Calculated properties

## Ta2WSe4Te2 [P3m1], As substituting for Se (site 2 of 4), 1 in 16
LDA results
remark: doubtful: it includes the strain energy of another functional's geometry
substitution energy: 1.68 eV

## Ba2SrSeO6 [Fm-3m], H replacing O, substitution level 1/24
r2SCAN+D3(BJ) results
remark: doubtful: it includes the strain energy of another functional's geometry
substitution energy: 4.26 eV

## Ta6Co7 μ phase, Zn replacing Co (6-fold site), substitution level 1/28
HSE06 results
substitution energy: -0.89 eV

## Ba2MgAu3Zn4 [P-4m2], Cd replacing Mg, substitution level 1/4
GGA-PBEsol results
substitution energy: -0.05 eV

## Co2Al2Si [P-3m1], Pb replacing Al, substitution level 1/12
r2SCAN+rVV10 results
substitution energy: 2.06 eV

## In2SbSe [P4/mmm], Pb replacing In (next to 2 Sb and 4 Se), substitution level 1/16
HSE06 results
remark: doubtful
substitution energy: 0.05 eV

## Mn2CoZn [P4mm], Ir replacing Co, substitution level 1/8
r²SCAN results
remark: doubtful: it includes the strain energy of another functional's geometry
substitution energy: -0.50 eV

## Nb3Ni [Pm-3n], Pt replacing Ni, substitution level 1/8
MACE-MPA-0 (machine-learned potential) results
substitution energy: -1.28 eV

## tetragonal InTe [I4/mcm], Nb replacing In (10-fold site), substitution level 1/16
r²SCAN results
remark: doubtful: the cell's symmetry or starting geometry may have kept it from a lower structure
substitution energy: 3.30 eV

## AgCuZnGeTe4 [I-4], Au replacing Ag, substitution level 1/4
HSE06 results
substitution energy: 0.23 eV

## CrTa2NbC4 [R3m], Zr replacing Nb, substitution level 1/4
HSE06 results
remark: doubtful: it includes the strain energy of another functional's geometry
substitution energy: -0.69 eV

## Ti2Ru3RhAl2 [Pmm2], Ni replacing Ru (next to 2 Al, 2 Rh, 4 Ru and 6 Ti), substitution level 1/12
r2SCAN+rVV10 results
remark: doubtful: it includes the strain energy of another functional's geometry
substitution energy: 0.56 eV

## Nb3Mo3CN5 [P3m1], B replacing C, substitution level 1/4
r²SCAN results
substitution energy: 0.07 eV

## MoSi7C8 [I-4m2], B replacing Si (site 1 of 2), substitution level 1/14
HSE06 results
remark: doubtful: it includes the strain energy of another functional's geometry
substitution energy: 1.37 eV

## V5Ni [C2/m], Cr substituting for V (site 1 of 3), 1 in 20
GGA-PBEsol results
substitution energy: 0.26 eV

## La2Au3GaAl4 [C222], Y substituting for La, 1 in 6
GGA-PBEsol results
substitution energy: 0.27 eV